## strontium hexafluorotitanate (SrTiF6) (No. 225)
SevenNet-0 (machine-learned potential) results
shear modulus (Hill average): 16.81 GPa
Young's modulus (Hill average): 45.32 GPa
elastic constant C11: 123.0 GPa
elastic constant C12: 12.90 GPa
elastic constant C44: 5.36 GPa
Poisson's ratio (Hill average): 0.348

## Na8SeS3 (Pm-3m)
PET-OMat-S (machine-learned potential) results
bulk modulus: 23 GPa

## YRu2GeSi (No. 107), +1% (001) biaxial strain
HSE06 hybrid DFT results
energy relative to the unstrained cell: 3.311 meV/atom
mean in-plane stress, positive in tension: 3.140 GPa

## Ta2TiCo9 (No. 164), +3% (0001) biaxial strain
HSE06 hybrid DFT results
density of states within about 0.4 eV of the Fermi level: 0.275 states/eV per atom
energy relative to the unstrained cell: 34.80 meV/atom
mean in-plane stress, positive in tension: 15.23 GPa

## CaRhP (No. 109)
GGA-PBEsol results
remark: without LO-TO splitting
top optical phonon: 372 cm-1

## Mg2Zn3Se4Te (No. 160), -2.4% uniaxial deformation along [1-100]
r2SCAN+D3(BJ) results
volume: 24.7 Å³/atom

## In5SnBi2SbTe (No. 1)
r2SCAN meta-GGA results
density: 6.090 g/cm³
mean distance to the nearest neighbour: 2.846 Å
lattice constant a: 6.670 Å
lattice constant b: 8.166 Å
lattice constant c: 8.170 Å
mean distance from Sb to its 4 nearest neighbours: 2.849 Å

## ordered Cd0.6Zn0.4Te (No. 119)
PET-OMAD-S (machine-learned potential) results
lowest optical phonon at the zone centre (negative if imaginary): 32.39 cm⁻¹
mean lattice thermal conductivity at 300 K: 4.764 W/(m K)
lattice thermal conductivity across the c axis at 300 K: 5.315 W/(m K)
mean lattice thermal conductivity at 300 K with a single isotope of each element: 4.844 W/(m K)

## SnPbTe2 (P4/mmm)
HSE06 hybrid DFT results
density: 7.227 g/cm³
mean distance to the nearest neighbour: 3.220 Å
mean distance from Pb to its 6 nearest neighbours: 3.220 Å
mean distance from Sn to its 6 nearest neighbours: 3.220 Å

## Hf2InN (P63/mmc), +3% biaxial strain in the (11-20) plane, other dimensions held
MS-B86bl results
calculated band gap: 0.00 eV

## RuCu4Al3 (P3m1)
MACE-MPA-0 (machine-learned potential) results
bulk modulus: 122 GPa

## CsKFeGeTe4 (No. 23)
HSE06 hybrid DFT results
volume: 36.3 Å³/atom